First-principles data

| Compound | Symmetry | System | Theory | Remark | Classical activation energy for hole capture at charge 0, from the CC diagram [eV] | Marcus barrier for valence-band hole capture by the 0 charge state [eV] |
|---|---|---|---|---|---|---|
| monoclinic HfO2 | P21/c | vacancy of Hf next to interstitial H, net spin 0 μB at charge +1 and 1 μB at charge 0, in a metastable form at charge 0 | HISS | a lower electronic state was found; the carrier changes its orbital on the way; one vibration describes it poorly; the host also self-traps holes; such barriers missed their lab check, and real ones can be far lower | 0.13 | 0.15 |